Computed values

tetragonal Co2RuSi2 [I4/mmm], +2% biaxial strain in the (001) plane, other dimensions held by optB88-vdW -> magnetic moment 0.1 μB per atom
monoclinic MoMn2Pt [C2/m] by SOGGA11 -> magnetic moment 0.4 μB per atom
Cr3N2 [R-3m] by DFT-PBEsol (remark: doubtful) -> magnetic moment 0.1 μB per atom
triclinic RhO2F6 [P-1], at 8 GPa by r2SCAN+D3(BJ) -> magnetic moment 0.1 μB per atom
cubic Ba2CeRuO6 [Fm-3m] by DFT-PBEsol -> magnetic moment 0.2 μB per atom
2H-VSe2 [P63/mmc] by r2SCAN+D3(BJ)+SOC -> magnetic moment 0.3 μB per atom
tetragonal WRuCo2 [I-4m2] by DFT (LDA) -> magnetic moment 0.2 μB per atom
tetragonal Sc6Co4NiPd [I4/mmm] by HSE12 -> magnetic moment 0.2 μB per atom